DFT results

Calculations on RbDyO2(10-14) [R-3m]/CuInS2(101) [I-42d] with r²SCAN+rVV10 yield a work of separation of 0.577 J/m², a shortest distance across of 2.03 Å and an interface dipole of -1.69 eV.
With r²SCAN+rVV10 with HSE06 band edges, we obtain for RbO(001) [Immm] on CaZrO3(001) [Pnma] a valence offset (film less substrate) of 4.42 eV and a conduction offset (film less substrate) of 2.28 eV.
Calculations on Al(100) [Fm-3m]/Ti2N(111) [P42/mnm] with r²SCAN+rVV10 yield a work of separation of 3.44 J/m², a shortest distance across of 1.99 Å and a contact potential of -0.0108 eV.
Calculations on the SiSn (Sn fraction 0.125)–Si heterointerface, strained to Si0.75Ge0.25 (001) with HSE06 with spin–orbit coupling yield an electron barrier from the first layer into the second of -0.124 eV, a hole barrier from the first layer into the second of 0.365 eV, a calculated first layer's gap of 0.721 eV and a calculated second layer's gap of 0.961 eV.
With r²SCAN+rVV10, we obtain for Nb2Se(100) [C2/m]/BaAgSb(10-12) [P63/mmc] a shortest distance across of 2.84 Å and an interface dipole of 0.665 eV.
Calculations on ZrPtGe(001) [Pnma]/TiO2(110) [P42/mnm] with r²SCAN+rVV10 (remark: this method failed a lab check: work of separation) yield a work of separation of 1.55 J/m².
Calculations on CaC2O4 (No. 53) with an optimally tuned hybrid yield a calculated band gap of 7.37 eV.
Calculations on RuAl2(111) [Fddd] on Si(100) [Fd-3m], fit 2 with r²SCAN+rVV10 with HSE06 band edges yield a valence offset (film less substrate) of 0.634 eV and a conduction offset (film less substrate) of 0.112 eV.